formula & space group & case & functional & remark & result \\
\hline
ordered Sn$_{0.5}$Si$_{2.5}$C & Cm & ε$_{biax}$ = -3% in the (001) plane & r²SCAN & doubtful & total energy per atom referenced to zero strain 23.88 meV atom⁻¹ \\
ordered Ge$_{0.25}$Si$_{0.75}$ & P2/m & uniaxial strain ε = +1% along [100] & GLLB-SC & - & calculated bandgap energy 0.51 eV \\
LiGdSe$_{2}$ & R-3m & - & PET-OMat-S (machine-learned potential) & - & mean atomic volume 23.9 Å³/atom \\
BaSr2Sn3O9 & P4/mmm & - & LDA & doubtful: it includes the strain energy of another functional's geometry & E$_{form}$ -2.56 eV per atom \\